First-principles data

Formula  Symmetry  Case  Functional  Remark  Result
Al (aluminum)  Fm-3m, No. 225  under a constant hydrostatic pressure of 4 GPa, in tension along [111], other stresses relaxed, stress and strain counted from the hydrostatic state  RPBE  past the first instability in r2SCAN  true tensile stress at 17.5% strain 12.0 GPa; true tensile stress at 20% strain 12.7 GPa; true tensile stress at 22.5% strain 13.2 GPa; true tensile stress at 25% strain 13.6 GPa; true tensile stress at 27.5% strain 13.9 GPa; true tensile stress at 30% strain 14.1 GPa
CoSi2  Fm-3m  fluorite-type structure, in uniaxial strain normal to (110), lateral lattice held  DFT-r2SCAN  past the first instability in r2SCAN  true tensile stress at 15% strain 30.5 GPa; true tensile stress at 18% strain 32.1 GPa; true tensile stress at 21% strain 32.9 GPa; true tensile stress at 24% strain 33.0 GPa; true tensile stress at 27% strain 32.6 GPa; true tensile stress at 30% strain 31.9 GPa
TiN (titanium mononitride)  Fm-3m, No. 225  in tension along [221], other stresses relaxed  DFT-r2SCAN  -  true tensile stress at 1% strain 4.64 GPa; true tensile stress at 2.5% strain 11.3 GPa; true tensile stress at 5% strain 21.6 GPa; true tensile stress at 7.5% strain 30.9 GPa; true tensile stress at 10% strain 38.9 GPa; true tensile stress at 12.5% strain 45.5 GPa
Mo (molybdenum)  Im-3m, No. 229  in uniaxial strain normal to (111), lateral lattice held  DFT-PBEsol  past the first instability in r2SCAN  true tensile stress at 15% strain 36.4 GPa; true tensile stress at 18% strain 39.4 GPa; true tensile stress at 21% strain 42.0 GPa; true tensile stress at 24% strain 44.0 GPa; true tensile stress at 27% strain 45.5 GPa; true tensile stress at 30% strain 46.3 GPa
TaN (tantalum mononitride)  P-6m2, No. 187  WC-type structure, under a constant hydrostatic pressure of 4 GPa, in tension along [0001], other stresses relaxed, stress and strain counted from the hydrostatic state  RPBE  past the first instability in r2SCAN  true tensile stress at 32.5% strain 110.3 GPa; true tensile stress at 35% strain 108.7 GPa; true tensile stress at 37.5% strain 105.9 GPa
AlN (aluminum nitride)  P6_3mc, No. 186  ordered alloy with Ga substituting for 1 of 2 Al atoms, wurtzite structure, neutral AlGaN2 cell of symmetry P3m1, Ga fills whole (0001) planes, in tension along [0001], other stresses relaxed  DFT-r2SCAN  -  true tensile stress at 1% strain 3.67 GPa; true tensile stress at 2.5% strain 9.28 GPa; true tensile stress at 5% strain 18.2 GPa; true tensile stress at 7.5% strain 26.3 GPa; true tensile stress at 10% strain 32.9 GPa; true tensile stress at 12.5% strain 37.3 GPa
Ti (titanium)  P6_3/mmc, No. 194  in tension along [0001], other stresses relaxed  DFT-PBEsol  in r2SCAN the structure is unstable, or nearly so, even before it's strained; sensitive to the electronic smearing  true tensile stress at 1% strain 1.48 GPa; true tensile stress at 2.5% strain 3.59 GPa; true tensile stress at 5% strain 6.78 GPa; true tensile stress at 7.5% strain 9.60 GPa; true tensile stress at 10% strain 12.0 GPa; true tensile stress at 12.5% strain 13.1 GPa
NiAl (nickel monoaluminide)  Pm-3m, No. 221  in tension along [211], other stresses relaxed  DFT-r2SCAN  -  true tensile stress at 21.9% strain 16.8 GPa; true tensile stress at 22.5% strain 16.7 GPa; true tensile stress at 23.8% strain 16.2 GPa; true tensile stress at 25% strain 15.3 GPa
AuAl2 (purple gold)  Fm-3m, No. 225  fluorite-type structure, in tension along [110], other stresses relaxed  DFT-PBEsol  -  true tensile stress at 15% strain 14.6 GPa; true tensile stress at 17.5% strain 15.0 GPa; true tensile stress at 20% strain 15.1 GPa; true tensile stress at 22.5% strain 15.2 GPa; true tensile stress at 25% strain 15.0 GPa
GaAs (gallium(III) arsenide)  F-43m, No. 216  ordered alloy with B substituting for 1 of 8 Ga atoms, neutral Ga7BAs8 cell of symmetry F-43m, in tension along [111], other stresses relaxed  RPBE  -  true tensile stress at 1% strain 1.20 GPa; true tensile stress at 2.5% strain 2.88 GPa; true tensile stress at 5% strain 5.38 GPa; true tensile stress at 6.2% strain 6.36 GPa; true tensile stress at 7.5% strain 7.21 GPa; true tensile stress at 8.1% strain 7.25 GPa
Si  Fd-3m  ordered alloy with C on 1 of 16 Si sites, neutral Si15C cell of symmetry F-43m, in tension along [111], other stresses relaxed  DFT-PBEsol  -  true tensile stress at 1% strain 1.71 GPa; true tensile stress at 2.5% strain 4.30 GPa; true tensile stress at 5% strain 8.46 GPa; true tensile stress at 7.5% strain 12.1 GPa; true tensile stress at 10% strain 14.6 GPa; true tensile stress at 11.2% strain 15.0 GPa
ZnO (zinc(II) oxide)  P6_3mc, No. 186  wurtzite structure, in tension along [10-10], other stresses relaxed  DFT-PBEsol  -  true tensile stress at 15% strain 18.4 GPa; true tensile stress at 15.6% strain 18.2 GPa; true tensile stress at 16.2% strain 10.1 GPa; true tensile stress at 17.5% strain 11.0 GPa
InSb (indium(III) antimonide)  F-43m, No. 216  in tension along [110], other stresses relaxed  RPBE  -  true tensile stress at 15% strain 4.99 GPa; true tensile stress at 17.5% strain 5.39 GPa; true tensile stress at 20% strain 5.66 GPa; true tensile stress at 22.5% strain 5.85 GPa; true tensile stress at 25% strain 5.89 GPa; true tensile stress at 27.5% strain 5.78 GPa
RuAl (ruthenium aluminide)  Pm-3m, No. 221  under a constant hydrostatic pressure of 8 GPa, in tension along [100], other stresses relaxed, stress and strain counted from the hydrostatic state  RPBE  -  true tensile stress at 1% strain 2.28 GPa; true tensile stress at 2.5% strain 5.50 GPa; true tensile stress at 5% strain 10.4 GPa; true tensile stress at 7.5% strain 14.7 GPa; true tensile stress at 10% strain 18.5 GPa; true tensile stress at 12.5% strain 21.6 GPa
GaN (gallium(III) nitride)  P6_3mc, No. 186  wurtzite structure, in tension along [10-10], other stresses relaxed  RPBE  -  true tensile stress at 20% strain 25.3 GPa
Ge  Fd-3m  in uniaxial strain normal to (100), lateral lattice held  DFT-PBEsol  -  true tensile stress at 18% strain 14.0 GPa; true tensile stress at 21% strain 15.0 GPa; true tensile stress at 24% strain 15.9 GPa; true tensile stress at 27% strain 16.4 GPa; true tensile stress at 30% strain 16.5 GPa; true tensile stress at 33% strain 16.4 GPa
Ru (ruthenium metal)  P6_3/mmc, No. 194  under a constant hydrostatic pressure of 4 GPa, in tension along [2-1-10], other stresses relaxed, stress and strain counted from the hydrostatic state  DFT-PBEsol  -  true tensile stress at 13.8% strain 33.1 GPa; true tensile stress at 15% strain 31.2 GPa
Ir  Fm-3m  under a constant hydrostatic pressure of 8 GPa, in tension along [100], other stresses relaxed, stress and strain counted from the hydrostatic state  DFT-r2SCAN  -  true tensile stress at 1% strain 5.23 GPa; true tensile stress at 2.5% strain 12.9 GPa; true tensile stress at 5% strain 24.4 GPa; true tensile stress at 7.5% strain 34.3 GPa; true tensile stress at 10% strain 42.4 GPa
MoSi2 (molybdenum disilicide)  I4/mmm, No. 139  C11b structure, in tension along [001], other stresses relaxed  DFT-r2SCAN  past the first instability in r2SCAN  true tensile stress at 10% strain 32.0 GPa; true tensile stress at 12.5% strain 35.1 GPa; true tensile stress at 15% strain 37.2 GPa; true tensile stress at 17.5% strain 38.0 GPa; true tensile stress at 20% strain 37.8 GPa; true tensile stress at 22.5% strain 36.3 GPa
Al2O3 (aluminum oxide)  R-3c, No. 167  corundum-type structure, in tension along [2-1-13], other stresses relaxed  DFT-r2SCAN  -  true tensile stress at 1% strain 4.21 GPa; true tensile stress at 2.5% strain 10.2 GPa; true tensile stress at 5% strain 18.8 GPa; true tensile stress at 7.5% strain 25.2 GPa; true tensile stress at 8.8% strain 26.6 GPa; true tensile stress at 10% strain 26.9 GPa
C (carbon)  P6_3/mmc, No. 194  graphitic structure, in tension along [2-1-10], other stresses relaxed  optB88-vdW  -  true tensile stress at 27.5% strain 113.2 GPa; true tensile stress at 30% strain 112.0 GPa; true tensile stress at 32.5% strain 111.7 GPa; true tensile stress at 35% strain 110.0 GPa
HfO2 (hafnia)  P2_1/c, No. 14  baddeleyite structure, axes a < b < c, β = 100°, in tension along [010], other stresses relaxed  DFT-r2SCAN  -  true tensile stress at 1% strain 2.90 GPa; true tensile stress at 2.5% strain 7.41 GPa; true tensile stress at 5% strain 15.0 GPa; true tensile stress at 7.5% strain 22.2 GPa; true tensile stress at 8.8% strain 25.1 GPa; true tensile stress at 10% strain 27.6 GPa
Ga2O3 (gallium(III) oxide)  C2/m, No. 12  β-gallia-type structure, axes b < c < a, β = 104°, in tension along [10-1], other stresses relaxed  DFT-r2SCAN  -  true tensile stress at 1% strain 2.00 GPa; true tensile stress at 2.5% strain 5.10 GPa; true tensile stress at 5% strain 9.49 GPa; true tensile stress at 7.5% strain 13.4 GPa; true tensile stress at 8.8% strain 14.7 GPa
MgO (magnesia)  Fm-3m, No. 225  in tension along [110], other stresses relaxed  DFT-r2SCAN  -  true tensile stress at 15% strain 30.3 GPa